Within r²SCAN, a neutral missing tin atom in AuSnAs [P1] (36-atom cell) is found to have an average nearest-neighbor outward relaxation at the defect site of -0.442 angstrom and a maximum atomic displacement in the host lattice of 1.354 angstrom. A neutral C interstitial in MgIn2Bi [P4/mmm] (32-atom cell, from the pure elements) was studied in MACE-MPA-0 (machine-learned potential) (remark: doubtful: it relaxed to a cell whose proportions differ from the given one's by over 8%), where its formation energy equals 3.34 eV. TiPt₂Al₄ [R3̄m] was studied in HSE12s, where its magnetic moment per atom equals 0.19 μ_B/atom. The (010) facet of Hf₃Rh₂PdGaAl₂ [Amm2] (18.6 Å film) was studied in LDA (remark: doubtful: it includes the strain energy of another functional's geometry), where its E_surf equals 2.48 J m⁻². Within TASK, Bi₄Sb₂Se₄Te₅ [Cm] is found to have a hole conductivity effective mass (directional harmonic mean) of 0.246 m₀. The (110) surface of Y2SbTe [P4/mmm] (15.3 Å film) was studied in HISS+SOC, where its work function equals 3.07 eV. A thin (010)-oriented layer of Nb₃Ru (about 9 Å thick ({110} on the underlying cubic axes)) was studied in PBEsol, where its density of states N(E) averaged over approximately EF ± 0.2 eV equals 0.856 states/eV per atom. Within SCAN+rVV10, carbon replacing nitrogen in B1 yttrium(III) nitride (1 in 16) (remark: doubtful: the moment doesn't fit the electron count, so bands are partly filled on this k-mesh) is found to have a total spin moment ms of the cell of 0.778 Bohr magnetons and a largest atomic spin magnetic moment of 0.208 Bohr magnetons.